Calculations on ZrNi$_4$In (space group F$\bar{4}$3m) with r2SCAN yield a crystal density of 9.065 g/cc, a mean nearest-neighbor separation of 2.563 Å, a unit-cell parameter a of 6.861 Å and a mean bond length between the In site and its 16 nearest neighbours of 2.876 Å.
Calculations on BeH2 (space group I-42d) (-1.2% uniaxial strain along [100]) with HSE06 yield a theoretical smallest direct gap of 7.078 eV.
With LAK, we obtain for CaLu$_2$AlO (space group P4/mmm) a formation energy per atom of -1.37 eV atom⁻¹.
With r2SCAN, we obtain for SrCoF6 (space group R-3m) (+0.75% uniaxial strain along [1-100]) a largest on-site spin moment of 3.471 μ_B, a ΔE vs. the undeformed cell of 0.133 meV/atom and a σ (uniaxial, tension positive) of 0.434 GPa.
Calculations on SnIn4Te7 (space group P-3m1) with rVV10 yield a D(E) averaged from about 0.4 eV below to about 0.4 eV above E$_F$ of 0.421 states/eV per atom, a Hill shear modulus of 10.82 GPa, an isotropic Young's modulus in the Voigt–Reuss–Hill (VRH) scheme of 29.41 GPa, a C11 of 61.95 GPa, a C12 of 28.76 GPa and a C13 of 25.35 GPa.
Calculations on YTaN$_2$ (space group P6$_3$/mmc) (in the ScTaN$_2$ lattice) with WC yield a D(E) averaged from about 0.2 eV below to about 0.2 eV above E$_F$ of 0.034 states/eV per atom.
With PBEsol, we obtain for SrLi (space group P4/mmm) (remark: doubtful: the cell and its end members may not have kept one structure) an alloy formation energy referenced to the Fm$\bar{3}$m phases of strontium and lithium of 22.74 meV/atom.
With PBEsol, we obtain for Sc6ZnGeN8 (space group P-42m) a lowest optical phonon frequency at Γ (imaginary shown as negative) of 116.4 1/cm, a mean clamped-ion dielectric constant of 6.904, a mean phonon thermal conductivity κ$_{ph}$ at a temperature of 300 K of 14.98 W/(m·K), an in-plane (⊥ c) lattice thermal conductivity at 300 K of 16.04 W/(m·K), a lattice thermal conductivity parallel to c (300 K) of 12.87 W/(m·K) and a Tr(κ$_L$)/3 at 300 K with zero isotopic mass variance of 15.24 W/(m·K).